Simulation summary

Q: What does PBEsol give for GaAlO3 (R3c, #161) (-0.5% uniaxial strain parallel to [1-100])?
A: The a-axis lattice constant is 4.871 angstrom, the c-axis lattice parameter is 13.21 angstrom, the ρ is 5.292 g/cm3, the average nearest-neighbor distance ⟨d_NN⟩ is 1.882 angstrom, the minimum first-shell coordination distance d_min of O is 1.873 angstrom and the maximum first-shell O–neighbour separation r_max is 2.093 angstrom.

Task: estimate the PBE result for Al2NP (R3m, #160).
Answer: a-axis lattice constant 3.481 angstrom, c-axis lattice parameter 17.48 angstrom, ρ 2.688 g/cm3, average nearest-neighbor distance ⟨d_NN⟩ 2.040 angstrom, minimum first-shell coordination distance d_min of Al 1.911 angstrom and maximum first-shell Al–neighbour separation r_max 2.077 angstrom

Q: What does PBEsol give for Sn4S3Se (Cmmm) (+2.25% biaxial strain in the (001) plane)?
A: The a-axis lattice constant is 8.374 angstrom, the b is 11.85 angstrom, the c-axis lattice parameter is 4.031 angstrom, the ρ is 5.397 g/cm3, the average nearest-neighbor distance ⟨d_NN⟩ is 2.895 angstrom and the minimum first-shell coordination distance d_min of S is 2.862 angstrom.

Q: What does PBE give for ordered InAl0.5Ga0.5O3 (R3, #146) (under biaxial strain of +2.4% in the (0001) plane)?
A: The a-axis lattice constant is 5.417 angstrom, the c-axis lattice parameter is 13.68 angstrom, the ρ is 6.051 g/cm3, the average nearest-neighbor distance ⟨d_NN⟩ is 2.020 angstrom, the minimum first-shell coordination distance d_min of In is 2.131 angstrom and the maximum first-shell In–neighbour separation r_max is 2.343 angstrom.